Calculated properties

(100)-oriented Au4N3F3 surface [C2], 13.4 Å thick; r2SCAN (remark: doubtful: it includes the strain energy of another functional's geometry); surface energy: 0.71 J/m^2